Calculated properties

1. gaseous In(OAc)3⁺, doublet, rearranged, cation of: tris(acetato)indium: ωB97X-D3(BJ) Hirshfeld charge q(In) 0.86 e, Hirshfeld atomic spin population of indium 0.00
2. gaseous InH2(NHMe), name: dihydrido(methylamido)indium: ωB97X-D3(BJ) Hirshfeld charge q(In) 0.51 e, Hirshfeld charge per terminal H on the central In atom -0.14 e, Hirshfeld charge on the methylamido ligand -0.23 e